Computed values

We ran HSE06 ΔSCF on r2SCAN+rVV10 geometries on a C atom (in C2H7Cl2HfN2; bonded to 3 H and N; one of 2 alike) of the adsorbed product of the step O-HfCl3* + Me2NNH2 → O-HfCl2(NHNMe2)* + HCl (earlier: HfCl4 binds at O-H and loses Cl as HCl) on low-cristobalite SiO2 (101) facet terminated by single silanols at 4.9/nm² (at a coverage of 0.61/nm²) (remark: not checked against measurements; the product may have lower forms) and found that its core-level C 1s binding-energy shift (relative to C bonded to 3 H and N in gaseous Me2NNH2, a mean over 2 such atoms) is -0.45 eV.
When a C atom (bonded to 3 H and C; 3.3 Å above the adsorbate-free surface's top heavy atom; one of 5 alike) of intact adsorbed SiH2(NHtBu)2 on clean β-Si3N4(0001) surface (at a coverage of 0.67/nm²) is calculated with r2SCAN ΔSCF on r2SCAN+rVV10 geometries (remark: not checked against measurements; the surface is metastable, as it has a lower form; partly dissociated, with a bond stretched by over 18%; at best metastable, as a reacted form is lower), the core-level C 1s binding-energy shift (relative to C bonded to 3 H and C in gaseous SiH2(NHtBu)2) is 0.38 eV, the initial-state part of the C 1s shift (relative to C bonded to 3 H and C in gaseous SiH2(NHtBu)2) is 1.27 eV and the final-state (screening) part of the C 1s shift (relative to C bonded to 3 H and C in gaseous SiH2(NHtBu)2) is -0.89 eV.
We ran r2SCAN ΔSCF on r2SCAN+rVV10 geometries on a C atom (bonded to 3 H and In; one of 2 alike) of intact adsorbed InMe3 on fluorinated m-HfO2(-111) at a coverage of 18.3 F atoms nm⁻² (at a coverage of 0.76/nm²) (remark: not checked against measurements; the surface is metastable, as it has a lower form; partly dissociated, with a bond stretched by over 18%; at best metastable, as a reacted form is lower; a bond of the surface opens) and found that its C 1s core-level shift relative to C bonded to 3 H and In in gas-phase InMe3 is 1.12 eV, its initial-state contribution to the C 1s core-level binding-energy shift relative to C bonded to 3 H and In in gaseous InMe3 is 2.10 eV and its ΔEFS(C 1s) relative to C bonded to 3 H and In in gaseous InMe3 is -0.98 eV.
When a C atom (bonded to 3 H and C) of intact adsorbed HNEtMe on clean Cu(111) surface (at a coverage of 1.14/nm²) is calculated with PBEsol ΔSCF on r2SCAN+rVV10 geometries (remark: not checked against measurements; the hole is probably overscreened in this small cell), the core-level C 1s binding-energy shift (relative to C bonded to 3 H and C in gaseous HNEtMe, after adding the adsorbate-free surface's work function) is -0.86 eV.